Calculated properties

Task: estimate the BEEF-vdW result for ErKTe₂(11-20) surface [#166] (4.4 Å thick film).
Answer: electron affinity 5.05 eV

Task: estimate the HSE06 hybrid DFT result for Mo on the Cu site (Mo(Cu)) in tetra-auricupride (AuCu) (1 out of 16).
Answer: density of states within about 0.4 eV of the Fermi energy 0.303 states/eV per atom

Task: estimate the GGA-PBEsol result for TiIrCoSi [F-43m] (remark: not the ground state).
Answer: wavenumber of the lowest-lying optical phonon at the Brillouin zone centre (negative if imaginary) 172.1 cm^-1

Q: What does N12 give for Pd on the Rh site (Pd(Rh)) in HfNi₂Rh [#123] (1 out of 8)?
A: The density of states within about 0.4 eV of the Fermi energy is 0.876 states/eV per atom, the total magnetization of the cell is 0.013 μ_B and the largest local spin magnetic moment μ_spin is 0.001 μ_B.